Simulation summary

- α-Al2O3 (No. 167), complex of Hf on the Al site and Zn on the Al site, ground-state configuration in each charge state: hybrid DFT (HSE06) (remark: not checked against measurements) lowest eigenvalue of the elastic dipole tensor in charge state 0 (positive for lattice expansion) 21.3 eV, intermediate eigenvalue of the elastic dipole tensor in charge state 0 (positive for lattice expansion) 27.3 eV, largest principal value of the elastic dipole tensor in charge state 0 (positive for lattice expansion) 27.3 eV
- wurtzite GaN (P63mc), Fe on Ga's site next to Mg on Ga's site, in its lowest form at each charge: DD-r²SCAN (remark: not checked against measurements) lowest principal value of the elastic dipole tensor for q = -1, EF = E_VBM (positive = expansive) 5.2 eV, middle eigenvalue of the elastic dipole tensor, charge state -1, EF at the valence band maximum (positive for lattice expansion) 5.2 eV, largest elastic dipole eigenvalue at charge -1, Fermi energy at the valence-band maximum (positive if the lattice expands) 5.8 eV
- 4H-SiC, complex of B on the C site and S on the C site, ground-state configuration in each charge state: DD-r²SCAN (remark: not checked against measurements) lowest principal value of the elastic dipole tensor for q = +1, EF = E_VBM (positive = expansive) 17.1 eV, middle eigenvalue of the elastic dipole tensor, charge state +1, EF at the valence band maximum (positive for lattice expansion) 22.9 eV, largest elastic dipole eigenvalue at charge +1, Fermi energy at the valence-band maximum (positive if the lattice expands) 22.9 eV
- argutite (GeO2), Pt on the Ge site, ground-state configuration in each charge state: hybrid DFT (HSE06) (remark: the supercell may bias an open shell's anisotropy; not checked against measurements) lowest principal value of the elastic dipole tensor for q = +1, EF = E_VBM (positive = expansive) 4.3 eV, middle eigenvalue of the elastic dipole tensor, charge state +1, EF at the valence band maximum (positive for lattice expansion) 6.3 eV, largest elastic dipole eigenvalue at charge +1, Fermi energy at the valence-band maximum (positive if the lattice expands) 13.4 eV
- baddeleyite-type HfO2, complex of N on the O site and N on the O site, ground-state configuration in each charge state: hybrid DFT (HSE06) (remark: the supercell may bias an open shell's anisotropy; not checked against measurements) lowest principal value of the elastic dipole tensor for q = +3, EF = E_VBM (positive = expansive) 1.6 eV, middle eigenvalue of the elastic dipole tensor, charge state +3, EF at the valence band maximum (positive for lattice expansion) 8.7 eV, largest elastic dipole eigenvalue at charge +3, Fermi energy at the valence-band maximum (positive if the lattice expands) 11.1 eV
- c-Si, complex of substitutional S and substitutional S, ground-state configuration in each charge state: DFT (r2SCAN) lowest eigenvalue of the elastic dipole tensor in charge state 0 (positive for lattice expansion) -3.5 eV, intermediate eigenvalue of the elastic dipole tensor in charge state 0 (positive for lattice expansion) -3.5 eV, largest principal value of the elastic dipole tensor in charge state 0 (positive for lattice expansion) 3.7 eV
- cubic Y2O3, complex of Hf on the Y site and N on the O site, ground-state configuration in each charge state: DFT (r2SCAN) (remark: the supercell may bias an open shell's anisotropy; not checked against measurements) lowest principal value of the elastic dipole tensor for q = +1, EF = E_VBM (positive = expansive) -7.4 eV, middle eigenvalue of the elastic dipole tensor, charge state +1, EF at the valence band maximum (positive for lattice expansion) -4.2 eV, largest elastic dipole eigenvalue at charge +1, Fermi energy at the valence-band maximum (positive if the lattice expands) -3.2 eV